Computed values

[HSE] C18H17N3OS in P-1, #2: calculated band gap = 3.6 eV
[HSE] LaY5As6 in C2/m, #12: calculated band gap = 0.0 eV
[HSE] CsRhAs in P4/nmm: calculated band gap = 0.0 eV
[HSE] BaPd2H4 in I41/a, #88: calculated band gap = 0.0 eV
[r²SCAN] SrPdPtO6 in P312, #149: calculated band gap = 0.2 eV
[HSE] LiAgCaCl4 in Imma, #74: calculated band gap = 4.9 eV
[r²SCAN] YAu2Sb in R3m, #160: calculated band gap = 0.0 eV
[HSE] BiO(IO3) in Pca21, #29: calculated band gap = 3.5 eV [observed: optical gap = 3.13 eV (orthorhombic, powder, 298 K, indirect, UV-vis diffuse reflectance)]
[r²SCAN] Ba8PdSn2 in C2/m, #12: calculated band gap = 0.0 eV
[HSE] Tl2Cu2HfS4 in C2/m, #12: calculated band gap = 1.2 eV
[HSE] Ca3BiP in Pmmn, #59: calculated band gap = 1.2 eV
[GW (G0W0@r2SCAN)] BaMo2O4(PO4)2 in P21/c, #14: calculated band gap = 5.6 eV
[HSE] Na2NpN3 in C2/m, #12: calculated band gap = 2.0 eV
[HSE] Tl2Ag2USe4 in C2/m: calculated band gap = 1.6 eV
[r²SCAN] MgMnMo2N4 in P2/c, #13: calculated band gap = 0.9 eV
[HSE] Sr2CuFeO6 in Fm-3m, #225: calculated band gap = 0.1 eV